a-InGaZnO4 obtained at a quenching rate of 270 K ps⁻¹, In atom (bonded to 6 O at 2.09 to 2.38 Å), non-defective cell, melt-quench realization 6
functional: HSE06 on r²SCAN geometries
remark: such values missed their lab check, which had only other elements; a learned potential made the glass
quadrupole coupling C_Q of ¹¹⁵In: 200 MHz